{"formula": "m-Hf0.5Zr0.5O2 (-111) slab in vacuum (P21/c, 8 cation layers)", "case": "Hf and Zr in alternate planes, in-plane lattice relaxed, with areas as cut, bare", "xc": "r2SCAN+rVV10", "remark": "not checked against measurements; the k-mesh can miss a band edge", "electron affinity (EA) from the bulk conduction band minimum, higher-vacuum-level face [eV]": 2.98, "E_vac − E_CBM(bulk) at the face with the lower vacuum level [eV]": 2.93}
{"formula": "a free-standing (100) film of 6 cation layers cut from monoclinic (P21/c) HfO2", "case": "bare", "xc": "one-shot HSE06 on r2SCAN+rVV10 orbitals and geometries", "remark": "not checked against measurements; the k-mesh can miss a band edge", "electron affinity E_vac − EC (bulk EC, avg. of both faces) [eV]": 2.92}
{"formula": "free-standing (011) slab of polar orthorhombic (Pca21) ZrO2 with 8 cation layers", "case": "polar axis c, with 3 × (O replaced by NH) on each face per 38 Å² cell", "xc": "HSE06 on r2SCAN+rVV10 geometries", "remark": "not checked against measurements; it may have no barrier to the lower form; sensitive to the arrangement of H; only metastable; the k-mesh can miss a band edge", "χ (bulk CBM, P⁺ surface) [eV]": 0.13, "electron affinity (EA) based on the bulk conduction band edge, on the face with negative polarisation charge [eV]": 1.25}